DFT results

Crystal  Case  Functional  Remark  ΔBE(Ta 4f7/2) vs. the substrate peak [eV]
distorted, bare (100) slab of cubic TaN  surface Ta atom (bonded to H and 5 N; 0.5 Å below the adsorbate-free surface's top heavy atom) beside reacted HF (split into F (on Ta) and H (on Ta)), coverage 0.65 × 10¹⁴ cm⁻²  RPBE ΔSCF on r2SCAN+rVV10 geometries  its lab check passed, but had no case like this; the thin slab distorts; the surface is metastable, as it has a lower form; the slab is probably too thin, so it may be 0.4 eV off; other products may be lower  -0.32